Calculated properties

r2SCAN ΔSCF on r2SCAN+rVV10 geometries predicts that a surface Ru atom (bonded to H, 6 Al and 4 Ru; level with the adsorbate-free surface's top heavy atom) beside intact adsorbed AlEt3 on bare RuAl(110) (coverage 1.00 per nm²) (remark: its lab check passed, but had no case like this) has an E_B(Ru 3d5/2) − E_B(substrate Ru 3d5/2) of -0.02 eV, an initial-state component of the Ru 3d5/2 binding energy shift with respect to the substrate line of 0.08 eV and a screening component of the substrate-referenced ruthenium 3d5/2 binding-energy shift of -0.10 eV.

PBEsol ΔSCF on r2SCAN+rVV10 geometries gives a Ru atom (in C10H9Ru; bonded to 8 C, and to 3 Ru of the surface) of reacted RuCp2 (split into C10H9Ru (on Ru) and H (on Ru)) on clean (0001) surface of ruthenium (areal coverage of 0.99 per square nanometer) (remark: not checked against measurements; other products may be lower; less sure for a transition metal in a compound) a core-level Ru 3d5/2 binding-energy shift (relative to Ru bonded to 10 C in gaseous RuCp2, after adding the adsorbate-free surface's work function) of -0.50 eV.